formula & space group & method & result \\
\hline
CaGa4O7 & C2/c, no. 15 & r2SCAN & magnetic moment 0.00 μB per atom \\
BSi3Ti5 & P6_3/mcm, no. 193 & r2SCAN & width of the spectral range with hyperbolic behavior 0.00 eV; chroma 4; CIELAB lightness 77; a* (redness/greenness) -3; CIE 1976 colour parameter b* 3; minimum plasma energy over polarizations 2.39 eV \\
As4Os & C222_1, no. 20 & r2SCAN & G-modulus 86 GPa; Young's modulus 211 GPa \\
ordered SrSe0.25S0.75 & C2/m, no. 12 & strained cells' stresses (r2SCAN+rVV10) & longitudinal elastic modulus (AMSET input) 98 GPa \\